Calculated properties

[DFT (r2SCAN)] HfTi4Mn2 (20-25) in R-3m, rhombohedral: work function = 3.40 eV
[DFT (r2SCAN)] MgPdW2O8 in P42/mmc: magnetic moment = 0.00 Bohr magnetons per atom
[rev-vdW-DF2] Nb2O2BrF5 in P-1, triclinic: calculated band-gap energy = 1.16 eV
[DFT (r2SCAN)] MgWAg2 in P4/nmm, tetragonal: D_calc = 10.19 g/cm³, decomposition energy (negative if stable) = 55 meV per atom, cohesive energy (E_coh) = 3.92 eV atom⁻¹, density of states at the Fermi energy = 0.31 per eV per atom
[r²SCAN+rVV10] RbGdCdSe3 in Cmcm, orthorhombic: compression modulus = 27 GPa
[DFT (r2SCAN)] Fe2AlS4 in R3m (remark: the magnetic order is undecided): maximum magnetic moment on an individual atom = 3.47 Bohr magnetons, saturation magnetization = 0.37 T, absolute value of the spin polarization at E_F = 97 %, energy gain of the FM state over the most stable alternative spin configuration = -248 meV per magnetic atom
[DFT (r2SCAN)] Rb3Fe2GaO6 in P2221: formation energy from the elements = -1.85 eV atom⁻¹
[r²SCAN+rVV10] CoAgAs in P4/nmm, tetragonal: formation energy from the elements = 0.03 eV atom⁻¹
[r²SCAN+rVV10] Al2AsSe5 in P21/c, monoclinic, non-spin-polarized: D_calc = 3.90 g/cm³, cohesive energy (E_coh) = 3.55 eV atom⁻¹
[r²SCAN+rVV10] In2RuMoSe6 in P1, triclinic: average volume per atom = 24.5 Å^3/atom
[r²SCAN+U] RbFeSiO4 in I-4, tetragonal: maximum magnetic moment on an individual atom = 3.80 Bohr magnetons, saturation magnetization = 0.00 T, energy gain of the FM state over the most stable alternative spin configuration = -13 meV per magnetic atom
[r²SCAN+rVV10] CsRbKAuPb3Sn (010) in Pc, monoclinic: surface energy per unit area = 0.45 J/m2
[PBEsol+DMFT at 600 K] La3PdAlS7 in P63, hexagonal, double counting: following, bands: pbesol, kelvin: 600: relative spectral weight of the magnetic ions at the poorer edge of that gap = 0.00 %
[a learned potential, Reuss's bound at 300 K, on a structure that the potential relaxed and DFT didn't] NaMn3AlO8 in R-3m: Reuss bulk modulus at room temperature from a machine-learning interatomic potential = 123.5 GPa
[PBEsol+DMFT at 600 K with a fixed double counting, paramagnetic] Ba2Ni3 in P-3m1, trigonal, double counting: fixed, bands: pbesol, kelvin: 600: charge gap of the paramagnetic DMFT solution = 0.0 eV, m*/m_DFT from DMFT = 1.48, linear specific-heat coefficient γ (DMFT, per f.u.) = 16.2 mJ/(mol K²), largest PM-state long-lived site magnetic moment along one axis calculated with DMFT = 0.16 Bohr magnetons, largest equal-time local moment along one axis in DMFT = 0.98 Bohr magnetons
[diffusion Monte Carlo on cohesion (with LDA's fixed nodes)] TeSeO4 in Ima2, orthorhombic: diffusion Monte Carlo cohesive energy = 3.44 eV atom⁻¹
[r²SCAN+rVV10] TiCu3P2 in Pmc21, orthorhombic: average volume per atom = 12.9 Å^3/atom
[r²SCAN+rVV10] ScVTe2 (10-11) in P-3m1, trigonal: surface energy per unit area = 0.62 J/m2
[r²SCAN+rVV10] Ge2S3 in R-3: D_calc = 3.29 g/cm³, cohesive energy (E_coh) = 3.82 eV atom⁻¹
[r²SCAN+U] CsCuMgF6 in Cm: spin rotation per unit length along the spiral propagation direction = 461 ° per nm, pitch length of the magnetic spiral = 8 angstrom, deviation from collinearity of the nearest mutually rotated spins in the spin spiral = 72 °
[DFT (r2SCAN)] Ti2Ni9Si in R-3m, rhombohedral: calculated band-gap energy = 0.00 eV
[DFT (r2SCAN)] Ba3Gd2O7 in I4/mmm, tetragonal: formation energy from the elements = -2.91 eV atom⁻¹
[DFT (r2SCAN)] CrRu3 (20-21) in P63/mmc, hexagonal: surface energy per unit area = 2.79 J/m2
[GW (G₀W₀@HSE06)] Cs9TaAs8I6 in P4, tetragonal, start: HSE06: calculated band-gap energy = 3.74 eV
[DFT (r2SCAN)] Y5Ni2 in C2/c, monoclinic: average volume per atom = 25.7 Å^3/atom
[r²SCAN+U] Ti2TcO6 in P-421m, tetragonal: modulus of rigidity (G) = 109 GPa, Young's modulus (Y) = 284 GPa
[r²SCAN+rVV10] ZnReCl6 in P-31c, trigonal: formation energy from the elements = -1.12 eV atom⁻¹
[DFT (r2SCAN)] rhombohedral perovskite CsGeI3: modulus of rigidity (G) = 7 GPa, Young's modulus (Y) = 16 GPa
[r²SCAN+rVV10] P2S5 in Fdd2, orthorhombic: average volume per atom = 25.5 Å^3/atom
[r²SCANh] CaY3H6 in R-3m, rhombohedral (remark: the crystal is unstable): H2 release energy = 2.24 eV per molecule
[hybrid DFT (HSE06)] BaLaGaReO6 in P-43m, cubic: calculated direct band gap = 2.57 eV, D_calc = 8.34 g/cm³
[r²SCAN+U fit to orders, Monte Carlo] cubic Co3O4, transition: Néel: T_N from exchange constants fitted to spin-configuration energies = 29 K [measured: Néel temperature 33 K (spinel, bulk)]